formula & case & theory & remark & ¹⁷O C_Q [MHz] \\
\hline
a-GaZnO (Ga:Zn = 1:2) & O atom (bonded to 1 Ga and 3 Zn at 1.83 to 2.47 Å), defect-free, quenched sample 4 & r2SCAN with semicore states & such values missed their lab check; a learned potential made the glass & 4.48 \\